When a surface Ru atom (bonded to 6 Al and 4 Ru, and to O of the adsorbate; level with the adsorbate-free surface's top heavy atom; one of 2 alike) beside adsorbed atomic O on clean RuAl(110) surface (areal coverage of 1.00 per square nanometer) is calculated with PBEsol ΔSCF on r2SCAN+rVV10 geometries (remark: its lab check passed, but had no case like this), the core-level Ru 3d5/2 binding-energy shift (relative to the substrate's own line) is 0.35 eV.